Simulation summary

r²SCAN run on wurtzite AlN [No. 186], zirconium incorporated on the aluminum sublattice, charge +1, atom: Al with 4 N at 1.88 to 1.96 Å, 4.9 Å from the defect finished: Bader charge of Al (ground state) = 2.40 e, change in the Bader charge of Al (from the perfect crystal) = 0.00 e
HSE run on Si vacancy with added 2 H near the interface of Si3N4 on Si(001), z = 3.8 Å into Si, with z = 0 at interface 1 (remark: one site in one model; shallow levels aren't counted) finished: stable charge with the Fermi level at the VBM of Si = 2 e, stable charge with the Fermi level at the CBM of Si = -1 e
PBEsol ΔSCF on r2SCAN+rVV10 geometries run on amorphous Si3N4 with 4.3 NH2 and 4.3 NH per nm², surface N atom (bonded to 2 H and Si, and to Ga of the adsorbate; 0.9 Å below the adsorbate-free surface's top heavy atom) beside intact adsorbed GaMe3, coverage 0.86 per nm² (remark: its lab check passed, but had no case like this; one small patch, and a learned potential made the glass; the surface is metastable, as it has a lower form) finished: core-level N 1s binding energy (from the vacuum level of the adsorbate-free surface, calibrated to one measured line) = 402.98 eV, core-level N 1s binding-energy shift (relative to the substrate's own line) = 1.82 eV
transition-state theory on r2SCAN+rVV10 run on methylated a-SiO2 slab modeling SiOCH, bearing 2.8 Si-CH3 groups and 1.4 OH groups per nm², reaction FC6H4NH2 → C6H5FN* + H* (by N-H scission, opening one of the surface's Si-O bonds), in-plane cell area 1.45 nm², pressure of the gas 10 Pa (remark: this method missed its lab check on sticking probabilities; one patch of a glass that a learned potential made; the slab may have a lower form) finished: Arrhenius activation energy of the reaction from the adsorbed state (250 °C) = 1.39 eV, log10 of the prefactor of the reaction from the adsorbed state in s⁻¹ (250 °C) = 12.2, log10 of the rate constant of the reaction from the adsorbed state in s⁻¹ (250 °C) = -1.2, log10 of the reverse rate constant in s⁻¹ (250 °C) = 2.6, log10 of the forward rate per site in s⁻¹, ignoring the reverse reaction (250 °C) = -6.6
transition-state theory on PBE0-D3(BJ) run on gas-phase reaction SiEt4 + H2O → SiEt3(OH) + C2H6 (remark: not checked against measurements; the barrier from the reactants' complex may be much higher) finished: log10 of the rate per molecule in s⁻¹ under 100 Pa of the co-reactant (200 °C) = -19.7, log10 of the rate per molecule in s⁻¹ under 100 Pa of the co-reactant (300 °C) = -15.7, log10 of the rate per molecule in s⁻¹ under 100 Pa of the co-reactant (400 °C) = -13.0
LAK + Landauer transport run on D513 Ni2Al3(11-20) / 7.4 Cl atoms per nm² / D513 Ni2Al3(11-20) junction, stacking from bottom to top, close-packed rows parallel (remark: the same calculation in r2SCAN missed its lab check on sharp joins of pure metals; an idealized interface; a lower structure may exist) finished: specific resistance = 4.33 fΩ m², mean electron reflection probability = 70.4 %, Landauer conductance per area = 0.1626 ×10¹⁵ S/m²
r2SCAN+rVV10 run on OH-terminated m-HfO2(-111) (terminal OH: 2.3 nm⁻², bridging OH: 2.3 nm⁻²), N atom (in C6H16HfN2; bonded to 2 C and Hf) of the adsorbed product of the step O-H* + O-Hf(NEtMe)3* → (O)2Hf(NEtMe)2* + HNEtMe (earlier: Hf(NEtMe)4 binds at O-H and loses NEtMe as HNEtMe), areal coverage of 0.76 per square nanometer (remark: the product may have lower forms) finished: bond length N-C = 1.45 Å, bond length N-Hf = 2.02 Å, height above the adsorbate-free surface's top heavy atom = 2.4 Å
RPBE run on F at the Ir/SiO2 coincidence phase boundary, (111) plane of Ir against the O-terminated (0001) plane of α-quartz SiO2, 0.83 nm² of interface per solute atom, surface cell ratio 13:4, relative rotation 13.9°, residual SiO2 strain -0.4% / -0.4% (remark: the same calculation in r2SCAN missed its lab check; an idealized interface, with no sites tried inside the SiO2; the partner has distorted; a lower, rearranged form isn't counted; the fracture surfaces are metastable; the bare oxygen-rich face may have a lower form) finished: Rice-Wang change in the work of separation per solute atom (negative if embrittling) (solute on the Ir fracture surface) = -0.64 eV
PBEsol (partly with r2SCAN force constants) + T-matrix and Boltzmann transport run on bixbyite In2O3 [Ia-3], Mg on In's site, C2-symmetric In site, charge +1, no free-carrier scattering (remark: the same calculation in r2SCAN missed its lab check on dopants that give free carriers; the defect's scattering is probably a little low) finished: threshold defect concentration (lowering the lattice thermal conductivity at 300 K by 10%) = 6.3e+19 cm⁻³
r²SCAN run on Cu [Fm-3m], cleavage through a sheet of Cd on Cu sites in the (111) plane, 4.52 Cd per nm² or 1 per 4 primitive cells of the plane, neutral cell, cut between atomic planes 2.06 Å apart finished: traction (at a rigid opening of 0.25 Å) = 15.9 GPa, traction (at a rigid opening of 0.45 Å) = 18.9 GPa, traction (at a rigid opening of 0.65 Å) = 18.0 GPa, traction (at a rigid opening of 0.9 Å) = 15.2 GPa, traction (at a rigid opening of 1.4 Å) = 9.07 GPa, traction (at a rigid opening of 2.2 Å) = 3.32 GPa
scalar-relativistic r2SCAN run on an isolated pair of neutral Zr and Mo atoms, lowest electronic state found, the interaction energy over the bare nuclei's repulsion (remark: not checked against measurements; r2SCAN's free Zr atom has a configuration that isn't the lowest in CCSD(T)) finished: screening function (1 Å apart) = 0.00760, screening function (1.1 Å apart) = 0.00503, screening function (1.2 Å apart) = 0.00328, screening function (1.3 Å apart) = 0.00208, screening function (1.4 Å apart) = 0.00125, screening function (1.5 Å apart) = 0.000684
r2SCAN+rVV10 run on SiH(NMe2)3 adsorbed on bare Co(0001), coverage 1.19 per nm², intact (remark: at best metastable, as a reacted form is lower in r2SCAN+rVV10) finished: net Bader charge on the adsorbate = 0.05 e, work function change on adsorption = -1.58 eV, magnitude of the adsorbate's Hirshfeld spin moment = 0.06 μB